Computed values

| Crystal | Symmetry | System | Theory | Volume [A^3/atom] |
|---|---|---|---|---|
| AgCuSn | P-6m2 | - | SevenNet-0 (machine-learned potential) | 18.6 |
| Cu2GeLa6Se14Si | P3, #143 | uniaxial strain ε = -3.6% along [1-100] | r2SCAN | 25.5 |
| Sc2Se2Te | Immm | at 2 GPa | PBEsol | 24.7 |
| InGa3BBi5 | R3m | - | HSE06 | 30.9 |